First-principles data

formula & space group & system & method & remark & result \\
\hline
silicon (100) (clean p(2×2) buckled-dimer starting surface, added fluorine coverage 13.5 nm⁻²) & - & one impact of a neutral 50 eV Ar atom, incident along the normal, on a line that passes 1.99 Å from F 0.9 Å above the top and 1.23 Å from F 0.2 Å below the top, slab at 0 K, depths below the host's highest atom, negative above it & r2SCAN molecular dynamics & one trajectory, not a mean & shortest projectile–atom distance in the 0.8 fs snapshot 3.26 Å; shortest projectile–atom distance in the 5 fs snapshot 2.78 Å; shortest projectile–atom distance in the 9.2 fs snapshot 2.37 Å; shortest projectile–atom distance in the 13.4 fs snapshot 2.11 Å; shortest projectile–atom distance in the 17.8 fs snapshot 1.75 Å; shortest projectile–atom distance in the 21.5 fs snapshot 1.62 Å \\
initially bare Au(100), after adsorbing 0.7 Cl per nm² & - & 1.34 nm² cell & r2SCAN+rVV10 & from a provisional projection & ICOHP(Cl-Au), mean for added Cl bonded to 2 Au -1.50 eV; avg. Cl-Au bond order from ICOBI, added Cl on 2 Au 0.23 \\
NH$_3$* + O* → NH$_2$* + OH* reaction on η2-phase CuAl(001) (Al/Cu-terminated, b < c < a) & - & - & harmonic transition-state theory on optB88-vdW//rev-vdW-DF2 & the same calculation in rev-vdW-DF2 missed its lab check on barriers; a lower minimum lies just before the saddle & log10 of the forward reaction rate per site in s⁻¹ at unit coverages and 200 °C 13.0; log10 of the forward reaction rate per site in s⁻¹ at unit coverages and 300 °C 13.1; log10 of the forward reaction rate per site in s⁻¹ at unit coverages and 400 °C 13.1 \\
monoclinic HfO2 & P21/c & C on O's site next to La on Hf's site, charge 0, spin 1/2, on the O site with 4 Hf at a mean 2.20 Å, about C1 symmetry, nucleus: Hf with 6 O at 2.02 to 2.21 Å and 1 C at 2.49 Å, 2.49 Å from the atom with the most spin & HSE06 & the isotropic part lacks core polarization & ¹⁷⁷Hf principal hyperfine coupling constant (smallest in magnitude) 67.8 MHz; ¹⁷⁷Hf principal hyperfine coupling constant (middle by magnitude) 69.4 MHz; ¹⁷⁷Hf A-tensor eigenvalue of largest magnitude 105 MHz \\
S-substituted BAs (F-43m, 1.56% S occupancy on the As site, 5.7×10²⁰ cm⁻³) & - & periodic array of neutral dopants, at the undoped r2SCAN lattice, no spin-orbit coupling & HSE06 on r2SCAN geometries & not checked against measurements & electron–dopant scattering potential (rms matrix element × cell volume) for states 0.66 Å⁻¹ apart and 0.01 eV from the band edge 11 eV Å³ \\
clean AlAs (110) & - & band of the umbrella of CH3 bonded to C (3 modes per cell) at the reacting site after the step AsH2C(CH3)3(g) → AsHC(CH3)3* + H* (at two bonded surface atoms (bare Al and bare As)), 1.4 nm² cell & r2SCAN+rVV10 & not checked against measurements; the product may have lower forms & integrated IR absorption intensity per cell, polarised along the surface normal 4.5 km/mol \\
fivefold site of CrF$_3$(01$\bar{1}$2) & - & reaction CrCl* + 2 F* → Cr vacancy + CrF2Cl(g) at a top Cr atom (originally bonded to 5 F), 1.27 nm² cell & HSE06-D3(BJ)//r2SCAN+rVV10 & not checked against measurements; a state may be metastable; includes a rearrangement of the surface & desorption energy of the etching product 5.82 eV \\
AlFe & No. 221 & in tension along [110], other stresses relaxed & PBEsol & past the first instability in r2SCAN & true tensile stress at 7.5% strain 19.5 GPa; true tensile stress at 10% strain 24.3 GPa; true tensile stress at 12.5% strain 28.3 GPa; true tensile stress at 15% strain 31.6 GPa; true tensile stress at 17.5% strain 34.2 GPa; true tensile stress at 20% strain 36.1 GPa \\
HBr adsorbed on the clean ZrN(100) surface & - & coverage 0.73 per nm², reacted: split into Br (on Zr) and H (on Zr), 1 Br-H bond opened & r2SCAN+rVV10 & the program warned about an electronic state & shortest bond from adsorbate Br to surface Zr 2.65 Å; shortest bond from adsorbate H to surface Zr 1.93 Å \\
reaction of HBr with Ti(OH)$_3$–OTi(OH)$_3$ (model compound for TiO$_2$) that cleaves the Ti–O linkage in aqueous solution & - & 3 further explicit waters, etchant at 1 mol/L, its parts already together, a path on which the metal first binds the new group & ωB97M-V/C-PCM//B3LYP-D4 & this method missed its lab check; no saddle was found, so a constrained structure stands in for it; includes the metal's uptake of water; the metal may hold too few waters; forms with a further bridge, which can be much lower, were left out & G$_{rel}$(TS2) at 25 °C (Ti–O bond rupture, isolated reactants = 0) 13.2 kJ/mol \\
an O vacancy with added H near the interface of HfO2 on Ge(001) & - & 0.4 Å into the amorphous HfO2 from interface 1, the upper (001) face of Ge against HfO2 & HSE06 & one site in one model; the passivant doesn't stay bonded at the defect; includes a wider rearrangement of the stack; not checked against measurements & energy required to remove H as a free atom with E$_F$ at the center of the Ge bandgap 3.35 eV; binding energy relative to an isolated H atom with the Fermi level at the Ge conduction band minimum (positive = bound) 3.01 eV \\
otherwise hydrogen-covered germanium (110) surface & - & reaction SiH2Br2(g) → SiH2Br* + Br* (dissociative adsorption) at two bonded surface atoms (bare Ge and bare Ge), 1.36 nm² cell & HSE06-D3(BJ)//r2SCAN+rVV10 & r2SCAN+rVV10 missed its lab check on barriers & activation barrier relative to the adsorbed state 0.25 eV; E$_{TS}$ relative to separated reactants -0.36 eV; energy barrier of the reverse step 1.75 eV; energetic span of the reaction path (largest rise from any state to a later one) 0.25 eV \\
Al$_3$Ni$_2$ & No. 164 & vacancy-mediated palladium diffusion, on Ni's site, paired with a vacancy of Ni & r2SCAN & not checked against measurements; the whole cell distorts, so it may depend on the cell's size; activation energies built on it missed their lab check & activation energy for migration within the (001) plane 2.63 eV; upper-bound activation energy for migration in three dimensions 2.71 eV; highest transition-state energy among the impurity hops, referenced to the ground-state impurity–vacancy complex 2.54 eV \\
polar orthorhombic (Pca21) ZrO2 with Ca on 3.12% of the cation sites and W on 3.12% of the cation sites & - & stress-free, one quasi-random Zr30CaWO64 cell & r2SCAN+rVV10 & - & mean Born effective charge on Ca atoms 2.59 e; mean Born effective charge on Zr atoms 5.38 e; mean Born effective charge on W atoms 6.80 e; mean Born effective charge on O atoms -2.67 e \\
ferroelectric Pca2_1 Hf$_{0.5}$Zr$_{0.5}$O$_2$(001) film sandwiched between O-terminated RuO$_2$(100) electrodes under short-circuit conditions & - & 8 cation planes thick, ordered alloy, rutile RuO2 strained to fit the film, abrupt single-domain model, polarization counted from cubic fluorite, with 1 O added for each outermost cation at its top interface, polarized toward the top interface & LDA on r2SCAN+rVV10 geometries & not checked against measurements; an energy is sensitive to spin; the reference film became distorted at an interface; includes any change in the interface's reconstruction & formation energy of the O-rich interface from the stoichiometric one, referenced to O$_2$ at 0 K without correction -0.59 eV per O added \\
In-Ga-Zn oxide (amorphous, 5:1:6 metal atomic ratio) & - & O atom (of a hydroxyl; neighbours In at 2.06 Å (which has 6 O), In at 2.42 Å (5 O); H at 0.983 Å; 0.98 Å from the defect) at interstitial H (charge +1; as a hydroxyl; nearest metals Ga at 2.4 Å, In at 2.6 Å, Zn at 2.9 Å, In at 3.1 Å and In at 3.2 Å) & r2SCAN & not checked against measurements; a learned potential made the glass; without the cell's charged background, about 0.2 eV higher per unit of positive charge; with the core hole its sign may differ & initial-state contribution to the O 1s binding energy shift from the average over O atoms in the defect-free film 0.22 eV; change in the atom's initial-state O 1s binding energy on introducing the defect 0.15 eV \\